DFT results

SrTiN2 (space group P4/nmm)
functional: r2SCAN, of the electrons alone, at long wavelengths
optical anisotropy Δn: 0.174
index of refraction: 2.697

Hg3Te2Br2 (space group #199)
functional: r2SCAN, of the electrons alone
optical anisotropy Δn: 0.000
index of refraction: 2.609

LiCd2BrCl4 (space group #156)
functional: r2SCAN, of the electrons alone, at long wavelengths
optical anisotropy Δn: 0.146
index of refraction: 1.773

NaBaP (space group #194)
functional: r2SCAN, of the electrons alone, at long wavelengths
optical anisotropy Δn: 0.136
index of refraction: 2.755

K2CuSb (space group #63)
functional: r2SCAN, of the electrons alone, at long wavelengths
optical anisotropy Δn: 0.491
index of refraction: 2.501

Cd2Ru(CN)6 (space group P-31m)
functional: r2SCAN, of the electrons alone, at long wavelengths
optical anisotropy Δn: 0.135
index of refraction: 1.916

Re2Sb4O13 (space group #14)
functional: r2SCAN, of the electrons alone, at long wavelengths
optical anisotropy Δn: 0.036
index of refraction: 2.005

La2SiO4Se (space group #57)
functional: HSE06, of the electrons alone, at long wavelengths
optical anisotropy Δn: 0.013
index of refraction: 2.149

Na2(BF4)F (space group I41/amd)
functional: r2SCAN, of the electrons alone, at long wavelengths
optical anisotropy Δn: 0.009
index of refraction: 1.302

KZnAs (space group #194)
functional: r2SCAN, of the electrons alone, at long wavelengths
optical anisotropy Δn: 1.158

glaserite-type K3NaMo2O8 (space group #164)
functional: HSE06, of the electrons alone, at long wavelengths
optical anisotropy Δn: 0.026
index of refraction: 1.585

LaPS4 (space group #142)
functional: r2SCAN, of the electrons alone, at long wavelengths
optical anisotropy Δn: 0.083
index of refraction: 2.290

KSbS2 (space group #15)
functional: r2SCAN, of the electrons alone, at long wavelengths
optical anisotropy Δn: 0.735

Bi2Te5O13 (space group #2)
functional: r2SCAN, of the electrons alone, at long wavelengths
optical anisotropy Δn: 0.097
index of refraction: 2.208

β-KBiP2Se6
functional: r2SCAN, of the electrons alone, at long wavelengths
optical anisotropy Δn: 0.252
index of refraction: 2.724

IrI2Cl (space group #12)
functional: r2SCAN, of the electrons alone
optical anisotropy Δn: 0.654
index of refraction: 2.413

RbCaBi (space group #129)
functional: r2SCAN, of the electrons alone, at long wavelengths
optical anisotropy Δn: 0.197
index of refraction: 2.463

CaHg2B6O12 (space group P-1)
functional: HSE06, of the electrons alone, at long wavelengths
optical anisotropy Δn: 0.272
index of refraction: 1.653

Zr2Se3S3 (space group #6)
functional: r2SCAN, of the electrons alone, at long wavelengths
optical anisotropy Δn: 0.740
index of refraction: 2.813

KWO2N (space group #26)
functional: r2SCAN, of the electrons alone, at long wavelengths
optical anisotropy Δn: 0.020
index of refraction: 2.316

TlPbI3 (space group #63)
functional: r2SCAN, of the electrons alone
optical anisotropy Δn: 0.135
index of refraction: 2.480

Rb3NbTe4 (space group #36)
functional: r2SCAN, of the electrons alone, at long wavelengths
optical anisotropy Δn: 0.079
index of refraction: 2.207

NbS2ICl (space group P-1)
functional: r2SCAN, of the electrons alone
optical anisotropy Δn: 0.477
index of refraction: 2.392

AgCO2 (space group P21/c)
functional: r2SCAN, of the electrons alone, at long wavelengths
optical anisotropy Δn: 0.236
index of refraction: 1.996

NaPF6 (space group #148)
functional: r2SCAN, of the electrons alone, at long wavelengths
optical anisotropy Δn: 0.012
index of refraction: 1.270

Zn2(TeO3)Cl2 (space group #56)
functional: r2SCAN, of the electrons alone, at long wavelengths
optical anisotropy Δn: 0.026
index of refraction: 1.831

ZnGaSbTe (space group #160)
functional: r2SCAN, of the electrons alone, at long wavelengths
optical anisotropy Δn: 0.086
index of refraction: 3.332

LiCuZrS3 (space group #63)
functional: r2SCAN, of the electrons alone, at long wavelengths
optical anisotropy Δn: 0.747
index of refraction: 2.962

Y2AsO4(N3) (space group P-1)
functional: r2SCAN, of the electrons alone, at long wavelengths
optical anisotropy Δn: 0.252
index of refraction: 1.919

Zr5Ti9S28 (space group #10)
functional: r2SCAN, of the electrons alone, at long wavelengths
optical anisotropy Δn: 1.342
index of refraction: 3.481

Au4P2S6 (space group #12)
functional: r2SCAN, of the electrons alone
optical anisotropy Δn: 0.415
index of refraction: 2.628

RbAsF6 (space group #148)
functional: r2SCAN, of the electrons alone, at long wavelengths
optical anisotropy Δn: 0.012
index of refraction: 1.422